DFT results

| Crystal | Space group | System | Method | Remark | Result |
|---|---|---|---|---|---|
| amorphous HfO2 on amorphous InGa3Zn2O8 | - | O atom (bonded to 4 Hf at 2.05 to 2.80 Å; 3.6 Å from the defect's centre; 3.4 Å into the amorphous HfO2 from the interface) at an O vacancy with added 2 F (charge 0; 0.2 Å into the amorphous HfO2 from the interface) in a stack | r²SCAN ΔSCF on HSE06 geometries | atoms' shifts narrowly missed their lab check; one small model of the interface; includes a wider rearrangement of the stack; a lower structure may be missing | ΔBE(O 1s) vs. the interior mean of defect-free amorphous HfO2 -0.40 eV |
| HfO2/SiO2/Si(001) | - | O atom (bonded to 2 Si at 1.62 to 1.64 Å with an angle of 149°; 2.0 Å from the defect's centre; at the Si/SiO2 interface at the channel's lower face) at a Si dangling bond (backed by two Si and one O) with added F (charge 0; 0.1 Å into the amorphous SiO2 from the Si/SiO2 interface at the channel's lower face) in a stack | HSE06 ΔSCF | atoms' shifts narrowly missed their lab check; one small model of the interface | ΔBE (O 1s, same atom, with defect minus without) 0.16 eV |
| monoclinic HfO2(010) with platinum(111) top and bottom electrodes | - | O atom (bonded to 1 Si at 1.75 Å and 3 Hf at 2.17 to 2.35 Å; bonded to the added Si; 4.1 Å into the monoclinic HfO2(010) from the electrode's outer plane) at Si on Hf's site (3.2 Å into the monoclinic HfO2(010) from the electrode's outer plane) in a stack | LAK ΔSCF on r²SCAN geometries | atoms' shifts narrowly missed their lab check; one small model of the interface; atoms move off their sites | ΔBE (O 1s, same atom, with defect minus without) 1.40 eV |
| bare monoclinic ZrO2(-111) | - | O atom (bonded to O, and to O of the surface) of intact adsorbed O3, coverage 0.75 per nm² | r²SCAN ΔSCF on r²SCAN+rVV10 geometries | not checked against measurements; less sure, as electrons probably drifted into a level that the hole pulls down | O 1s core-electron binding energy shift (ΔCEBE) relative to O bound to O in an isolated O3 molecule -1.82 eV; final-state contribution to the O 1s core-level shift relative to O bonded to O in gas-phase O3 -2.67 eV |
| diamond(100)-2×1, clean, symmetric-dimer model | - | O atom (bonded to H and C) of intact adsorbed acetic acid, coverage 0.99 per nm² | r²SCAN ΔSCF on r²SCAN+rVV10 geometries | not checked against measurements; a lower magnetic state wasn't used; at best metastable, as a reacted form is lower | O 1s CLS vs. gaseous AcOH (O site bonded to H and C) -2.45 eV; initial-state O 1s core-level shift vs. O bonded to H and C in gas-phase AcOH -0.44 eV; final-state contribution to the O 1s core-level shift vs. gas-phase AcOH O bonded to H and C -2.01 eV |
| baddeleyite-type hafnium oxide | - | Y_{Hf}–W_{Hf} pair, charge +1, atom: O with 1 W at 1.86 Å, 1 Hf at 2.20 Å and 1 Y at 2.37 Å, 1.9 Å from the defect | r²SCAN ΔSCF | such values missed their lab check | O 1s XPS chemical shift vs. the equivalent site in the defect-free crystal 0.83 eV; O 1s core-level shift with respect to the site-averaged pristine bulk value 0.59 eV; initial-state contribution to the O 1s core-level shift relative to the same site in the perfect crystal 1.25 eV; ΔE_B(O 1s) due to final-state effects (vs. the same site in the pristine host) -0.42 eV |
| amorphous In-Ga oxide (In:Ga = 1:1) | - | O atom (of those within 4 Å) whose 1s level changes most at an O vacancy holding one H (charge +1) | HSE06 ΔSCF on r²SCAN geometries | not checked against measurements; a learned potential made the glass; without the cell's charged background, about 0.2 eV higher per unit of positive charge; some sites aren't minima in HSE06; some sites include a lasting rearrangement of the glass | mean O 1s core-level binding-energy shift over 24 sites (relative to the O mean in the defect-free film) 0.23 eV; O 1s core-level binding energy shift relative to the O average in the defect-free film (minimum over 24 sites) -0.59 eV; XPS binding-energy shift of O 1s from the oxygen average in the defect-free film (highest value among 24 sites) 1.35 eV; average O 1s binding energy shift of the 4 O atoms coordinated by 3 Ga, with respect to the O average in the defect-free film 0.58 eV; ΔBE(O 1s) vs. the defect-free film's O mean, avg. of the 5 sites bonded to 2 In + 1 Ga 0.19 eV; ΔBE(O 1s) vs. the defect-free film's O mean, avg. of the 4 sites bonded to 2 In + 2 Ga 0.24 eV |
| amorphous InGaZnO_x (In/Ga/Zn molar ratio 2/1/1) | - | hydroxyl's O at interstitial H (charge +1) | HSE06 ΔSCF on r²SCAN geometries | a learned potential made the glass; without the cell's charged background, about 0.2 eV higher per unit of positive charge; some sites aren't minima in HSE06; some sites include a lasting rearrangement of the glass | mean O 1s core-level binding-energy shift over 33 sites (relative to the O mean in the defect-free film) 1.63 eV; O 1s core-level binding energy shift relative to the O average in the defect-free film (minimum over 33 sites) 0.71 eV; XPS binding-energy shift of O 1s from the oxygen average in the defect-free film (highest value among 33 sites) 2.37 eV; ΔBE(O 1s) vs. the defect-free film's O mean, avg. of the 7 sites bonded to 2 In + 1 Zn 1.51 eV; average O 1s binding energy shift of the 8 O atoms coordinated by 3 In, with respect to the O average in the defect-free film 1.72 eV |
| bare amorphous Al2O3 substrate | - | O atom (in C2H5O; bonded to C, and to Al of the surface; accepting an H bond from O) of reacted EtOH (split into C2H5O (on Al) and H (on O)), coverage 0.90 per nm² | r²SCAN ΔSCF on r²SCAN+rVV10 geometries | not checked against measurements; one small patch, and a learned potential made the glass; other products may be lower | ΔE_B O 1s relative to gas-phase EtOH O bonded to H and C -1.72 eV; initial-state part of the O 1s shift (relative to O bonded to H and C in gaseous EtOH) 0.08 eV; final-state (screening) part of the O 1s shift (relative to O bonded to H and C in gaseous EtOH) -1.80 eV |
| (2×2)-O/Ru(0001) (0.25 ML, hcp hollow) | - | O atom (bonded to C and Hf; one of 2 alike) of intact adsorbed Hf(OtBu)4, coverage 0.57 per nm² | PBEsol ΔSCF on r²SCAN+rVV10 geometries | not checked against measurements; a bond of the surface opens | core-level O 1s binding-energy shift (relative to O bonded to C and Hf in gaseous Hf(OtBu)4, after adding the adsorbate-free surface's work function) -0.46 eV |
| α-cristobalite SiO2(101) surface with 2.4 OSi(CH3)3 and 2.4 OH groups per nm² | - | O atom (in a molecule with no bond to the surface; bonded to C and Si; one of 3 alike) of intact adsorbed Si(nPr)(OMe)3, coverage 0.61 per nm² | r²SCAN ΔSCF on r²SCAN+rVV10 geometries | not checked against measurements; one of several forms of this termination | core-level O 1s binding-energy shift (relative to O bonded to C and Si in gaseous Si(nPr)(OMe)3) -0.41 eV; initial-state part of the O 1s shift (relative to O bonded to C and Si in gaseous Si(nPr)(OMe)3) 0.41 eV; final-state (screening) part of the O 1s shift (relative to O bonded to C and Si in gaseous Si(nPr)(OMe)3) -0.82 eV |
| β-gallium oxide | - | Sn_{Ga}–Li_{Ga} pair, charge -1, on the Ga site with 6 O at 1.94 to 2.07 Å, atom: O with 1 Ga at 1.80 Å, 1 Sn at 1.97 Å and 1 Li at 2.07 Å, 2.0 Å from the defect | r²SCAN ΔSCF | such values missed their lab check | O 1s XPS chemical shift vs. the equivalent site in the defect-free crystal -0.78 eV; O 1s core-level shift with respect to the site-averaged pristine bulk value -1.01 eV; initial-state contribution to the O 1s core-level shift relative to the same site in the perfect crystal -0.78 eV; ΔE_B(O 1s) due to final-state effects (vs. the same site in the pristine host) 0.00 eV |
| In2O3 with an amorphous structure | - | O atom (of a hydroxyl; neighbours In at 2.20 Å (which has 5 O), In at 2.27 Å (4 O), In at 2.27 Å (6 O); H at 1.028 Å; 1.03 Å from the defect) at interstitial H (charge -1; as a hydroxyl; nearest metals In at 2.5 Å, In at 2.6 Å, In at 2.8 Å, In at 2.9 Å and In at 3.3 Å) | r²SCAN ΔSCF | a learned potential made the glass; it may ionize in a larger cell; metals trap two of the electrons, and in HSE06 such forms are almost never as stable as charge +1; without the cell's charged background, about 0.2 eV higher per unit of positive charge | O 1s BE shift vs. mean O BE of the defect-free film 0.84 eV |
| rutile SnO2(110) hydroxylated to 4.7 terminal OH and 4.7 bridging OH per nm² | - | O atom (in C2H6GaO; bonded to H and Ga; accepting an H bond from O, donating an H bond to O) of the adsorbed product of the step O-GaEt2* + H2O → O-GaEt(OH)* + C2H6 (earlier: GaEt3 binds at O-H and loses Et as C2H6), coverage 0.78 per nm² | PBEsol ΔSCF on r²SCAN+rVV10 geometries | not checked against measurements; the product may have lower forms | shift in O 1s core ionisation energy relative to oxygen attached to 2 H in H2O gas -3.41 eV |
| SiO2/Si(001) interface at a compressive biaxial strain of 1.5% | - | O atom (bonded to 2 Si at 1.61 to 1.67 Å with an angle of 135°; 3.3 Å from the defect's centre; 0.8 Å into the amorphous SiO2 from the interface) at a Si dangling bond (backed by three Si) (charge -1; 0.5 Å into the Si from the interface) in a stack | PBEsol ΔSCF on HSE06 geometries | atoms' shifts narrowly missed their lab check; one small model of the interface | ΔBE(O 1s) vs. the interior mean of defect-free amorphous SiO2 -1.61 eV; O 1s binding energy shift due to initial-state effects, relative to the line averaged over the interior of the amorphous SiO2 before the defect is introduced -0.55 eV; total minus initial-state O 1s BE shift, both measured from the mean line inside the amorphous SiO2 with the defect absent -1.06 eV |
| rhombohedral LaAlO3 | R-3c | vacancy of O next to interstitial H, charge +1, atom: O with 2 Al at 1.88 to 1.93 Å and 4 La at 2.59 to 2.81 Å, 2.6 Å from the defect | HSE06 ΔSCF on r²SCAN geometries | such values missed their lab check; the H fills the vacancy | O 1s core-level binding energy shift from the defect-free crystal 0.22 eV |